First-principles data

ZrSiO4 (R-3m) by PBE → calculated bandgap energy 1.5 eV; vs measured: ZrSiO4 (body-centred tetragonal, I41/amd): band gap = 6.5 eV (approximate)